{"compound": "densified glassy SiO₂", "system": "reaction Si-O + H2 → Si-H + H-O of one molecule with one Si-O bond, attack at the Si of one SiO4 unit, 1.65 Å bond picked for low final-state energy, leaving O shared by 2 Si with a bridging angle of 124°", "method": "r²SCAN+rVV10", "remark": "this method missed its lab check on reaction energies; the glass is a bond-switching model", "Gibbs energy of reaction Δ_rG (25 °C, all partial pressures 1 bar) [eV]": 0.85, "Gibbs energy of reaction Δ_rG (400 °C, all partial pressures 1 bar) [eV]": 1.33, "Gibbs energy of reaction Δ_rG (900 °C, all partial pressures 1 bar) [eV]": 1.97}
{"compound": "Cu at the coincidence interface of Rh(111) with two sheets of graphene", "system": "1 solute per 0.81 nm², 13:16 surface-cell coincidence, twist 13.9°, graphene strain -1.6% and -1.6%", "method": "rev-vdW-DF2", "remark": "not checked against measurements; an idealized interface, with no sites tried inside the graphene", "E_seg,min (from a bulk Rh substitutional site, negative if bound) [eV]": -0.40}
{"compound": "NbB2", "space_group": "P6/mmm", "system": "Os on B's site", "method": "r2SCAN", "partial charge on osmium from Bader analysis [e]": -1.36, "local magnetic moment on Os [μB]": 0, "defect relaxation volume [Å³]": 16.1, "d_min(Os-B) [Å]": 1.99}
{"compound": "Ru(0001) with 1 ML of H in fcc sites", "system": "Si atom (bonded to 2 H and 2 N, and to 3 Ru of the surface) of intact adsorbed SiH2(NEt2)2, θ = 0.63 nm⁻²", "method": "r²SCAN ΔSCF on r²SCAN+rVV10 geometries", "remark": "not checked against measurements; at best metastable, as a reacted form is lower", "core-level Si 2p3/2 binding-energy shift (relative to Si bonded to 2 H and 2 N in gaseous SiH2(NEt2)2, after adding the adsorbate-free surface's work function) [eV]": -0.49, "initial-state part of the Si 2p3/2 shift (relative to Si bonded to 2 H and 2 N in gaseous SiH2(NEt2)2, after adding the adsorbate-free surface's work function) [eV]": 2.16, "final-state (screening) part of the Si 2p3/2 shift (relative to Si bonded to 2 H and 2 N in gaseous SiH2(NEt2)2, after adding the adsorbate-free surface's work function) [eV]": -2.65}
{"compound": "Zn at the fcc Cu Σ13 (510)[001] symmetric tilt boundary", "system": "solute concentration at the boundary of 1 atom/0.98 nm²", "method": "r2SCAN", "remark": "not checked against measurements", "solute energy at the most stable free-surface site on either side of the fracture, relative to substitutional solution in bulk Cu (negative = segregates) [eV]": -0.34}
{"compound": "aqueous-phase reaction of OH⁻ and N(CH₃)₄⁺ with the silicon cluster model SiH₂(OH)-SiH₃ that breaks the Si–Si bond", "system": "associative route in 1 M pre-associated etchant with 3 extra explicit solvent waters", "method": "r²SCAN-D4/SMD//B3LYP-D4", "remark": "this method missed its lab check", "overall free-energy barrier ΔG‡ (25 °C, largest climb from the reactants or any earlier minimum) [kJ/mol]": 56.6, "log10 of the reaction rate per bond in 1/s from the Eyring equation at 25 °C with the preassociated etchant complex at 1 M": 2.9}
{"compound": "second transition state in the aqueous cleavage of the B-O bond of B(OH)2-OSi(OH)3 (a cluster model of borosilicate glass) by water", "system": "6 further explicit waters, in pure water, associative path; at this point: H transfer", "method": "B3LYP-D4/C-PCM", "interatomic distance r(B-O) for the bond to the departing group [Å]": 1.463, "imaginary-mode frequency ν_i (magnitude) [cm^-1]": 511}
{"compound": "interstitial hydrogen near the interface between amorphous Al₂O₃ and the underlying amorphous SiO₂", "system": "z = 2.6 Å into a-Al₂O₃ (z = 0 at interface 1), nearest bonded atoms 1 O at q = +1 and 2 Al at q = -1", "method": "TASK", "remark": "one site in one model; shallow levels aren't counted; its depth differs with its charge", "stable charge state at the VBM of amorphous Al₂O₃ [e]": 1, "equilibrium defect charge in the n-type limit, E_F = E_C of amorphous Al₂O₃ [e]": -1}
{"compound": "bare (111) facet of bixbyite-structured In₂O₃", "system": "reaction InCl3(PEt3)* + PEt3(g) → InCl3(PEt3)2* at a top In atom (originally bonded to 5 O), cell area 1.78 nm²", "method": "HSE06-D3(BJ)//r²SCAN+rVV10", "remark": "not checked against measurements; a state may be metastable", "reaction energy of the ligand uptake step [eV]": -1.14}
{"compound": "AlN (aluminum nitride)", "system": "substitutional Mo impurity at the Al site, overall spin moment 4 μB when the defect charge is -1, 5 μB when it is -2", "method": "DD-r²SCAN", "remark": "such values missed their lab check", "spectral width of the emission at T = 0 K (h⁺ capture, initial q = -2) [eV]": 0.47}
{"compound": "SiBr3 adsorbed on Si-terminated Mo5Si3(110)", "method": "rev-vdW-DF2", "net Bader charge of the adsorbate [e]": -0.72, "work function change upon adsorption at one adsorbate per 1.01 nm² [eV]": -0.03, "top harmonic vibrational frequency of the adsorbed species [cm^-1]": 283}
{"compound": "gas-phase ligand exchange Cu(P(CH3)3)(acac) + Al(CH3)3 → Cu(P(CH3)3)(CH3) + Al(acac)(CH3)2", "system": "acac: acetylacetonate", "method": "transition-state theory with Eckart tunneling on ωB97M-V//ωB97X-D3(BJ)", "remark": "not checked against measurements; a far lower saddle may exist; overstated, as the saddle lies below the reactants", "log10(k_∞/cm³ molecule⁻¹ s⁻¹) at 100 °C": -12.1, "log10(k_∞/cm³ molecule⁻¹ s⁻¹) at 200 °C": -13.0, "log10(k_∞/cm³ molecule⁻¹ s⁻¹) at 300 °C": -13.6, "log10(k_∞/cm³ molecule⁻¹ s⁻¹) at 400 °C": -14.0}
{"compound": "a-In-Zn-O (cation ratio In:Zn = 1:2)", "system": "O atom (bonded to 1 In and 3 Zn; 2.67 Å from the defect) at an O vacancy (charge +2; the missing O was bonded to 2 In and 1 Zn; nearest metals In at 2.1 Å, Zn at 2.2 Å, In at 2.3 Å, Zn at 2.6 Å and Zn at 3.2 Å)", "method": "r2SCAN", "remark": "such values missed their lab check; a learned potential made the glass", "nuclear quadrupole coupling constant C_Q of ¹⁷O [MHz]": -2.76, "asymmetry parameter η of the electric field gradient tensor": 0.54}
{"compound": "rhombohedral BTO", "space_group": "R3m, #160", "system": "substitutional Zr impurity at the Ba site", "method": "r2SCAN", "remark": "this charge state isn't settled", "nearest-neighbour distance d_NN of Zr (neighbour: O), charge +1 [Å]": 2.06, "distance of the Zr atom from the lattice site, charge +1 [Å]": 0.82}
{"compound": "reaction Si2H6* → 2 SiH3* on Co/Si-terminated CoSi(100) precovered with 0.6 iPr-dad per nm²", "system": "1.56 nm² cell, iPr-dad: 1,4-diisopropyl-1,4-diazabutadiene", "method": "harmonic transition-state theory on optB88-vdW//rev-vdW-DF2", "remark": "the same calculation in rev-vdW-DF2 missed its lab check on clean surfaces' barriers", "log10(k_rev/s⁻¹) at 300 °C, per site at unit coverages": 5.0, "log10 of the probability of reaction per impinging gas molecule at 300 °C, provided the layer does not block it": 0.0}
{"compound": "cleavage of SiHCl₃* into SiHCl₂* + Cl* on a Mo₃Si(110) slab terminated by Si and pre-covered by 3.0 CO per nm²", "system": "A = 1.35 nm²", "method": "RPBE//rev-vdW-DF2", "remark": "DFT didn't follow the whole path", "reverse activation energy relative to the separately adsorbed products [eV]": 0.96}
{"compound": "ZrCl4 adsorbed on bare NiO(100)", "system": "coverage 0.73 per nm², intact", "method": "r²SCAN+rVV10", "remark": "not checked against measurements; no Hubbard U", "adsorption energy, defined as E(adsorbate/surface) − E(surface) − E(free adsorbate) [eV]": -2.94}
{"compound": "surface-bound CH₃CCHCCH on aluminum-terminated Ni₂Al₃(101̄1)", "method": "rev-vdW-DF2", "remark": "this method missed its lab check", "E_form using CH₄ gas and H₂ gas as references [eV]": 4.58}
{"compound": "gas-phase addition pathway from WOF₄ + Si₂H₆ to W(SiH₃O)(SiH₃)F₄", "method": "PBE0-D3(BJ)//ωB97X-D3(BJ)", "remark": "not checked against measurements", "molar reaction enthalpy Δ_rH at T = 298 K [kJ/mol]": 12.8}
{"compound": "Ni3Si", "space_group": "Pm-3m", "system": "L12 structure, in tension along [111], other stresses relaxed", "method": "r2SCAN", "remark": "past the first instability in r2SCAN", "bond distance r_Ni–Si (bond with the largest elongation, ε_tensile = 10%) [Å]": 2.601, "bond distance r_Ni–Si (bond with the largest elongation, ε_tensile = 12.5%) [Å]": 2.640, "bond distance r_Ni–Si (bond with the largest elongation, ε_tensile = 15%) [Å]": 2.681, "bond distance r_Ni–Si (bond with the largest elongation, ε_tensile = 17.5%) [Å]": 2.722, "bond distance r_Ni–Si (bond with the largest elongation, ε_tensile = 20%) [Å]": 2.764, "bond distance r_Ni–Si (bond with the largest elongation, ε_tensile = 22.5%) [Å]": 2.806}
{"compound": "fluorinated monoclinic HfO2(-111), with 18.3 F per nm²", "system": "C atom (bonded to 3 H and N; one of 8 alike) of intact adsorbed Zr(NMe2)4, coverage 0.76 per nm²", "method": "PBEsol ΔSCF on r²SCAN+rVV10 geometries", "remark": "its lab check passed, but had no case like this; the surface is metastable, as it has a lower form; a bond of the surface opens", "BE(C 1s) relative to E_vac of the surface prior to adsorption (single-line experimental calibration) [eV]": 292.18}
{"compound": "wet-etch step in which aqueous HF₂⁻ breaks the Si-O bond of the SiGe cluster model SiH(GeH₃)₂-OH", "system": "microsolvated by 3 extra waters, 1 mol/L etchant, associative route", "method": "r²SCAN-D4/SMD//B3LYP-D4", "remark": "this method missed its lab check", "free energy of the pre-reaction complex with respect to the isolated reactants at 25 °C [kJ/mol]": 14.1, "ΔG of TS1 for Si-F bond formation at 25 °C with respect to the separate reactants [kJ/mol]": 46.5, "free energy of the adduct intermediate relative to the isolated reactants at 25 °C [kJ/mol]": 33.5, "Gibbs free energy of TS2 (Si–O bond cleavage with 2 H transfers) relative to the separated reactants at 25 °C [kJ/mol]": 40.3, "ΔG_PC relative to isolated reactants (T = 25 °C) [kJ/mol]": 3.3}
{"compound": "paired Mg_Zn and V_O at the 180° DW on (213̄0) in wz-ZnO", "system": "IDB* wall with one kink per 2.5 unit cells, moving by kink propagation, q = 0, defect sites (0.333, 0.667, 0) and (-0.333, 0.333, 0) in the non-polar parent cell, wall area per defect 89 Å²", "method": "HSE06 on r²SCAN+rVV10 geometries", "remark": "not checked against measurements", "binding energy between defect and domain wall, E_b > 0 for attraction [eV]": 0.154, "absolute energy difference between the two domains [eV]": 0.000}
{"compound": "ZnInGaO₄ (indium gallium zinc oxide)", "space_group": "R3m, #160", "system": "substitutional Ba impurity at the In site", "method": "HSE06", "nearest-neighbour distance d_NN of Ba (neighbour: O), charge +1 [Å]": 2.45, "distance of the Ba atom from the lattice site, charge +1 [Å]": 0.48}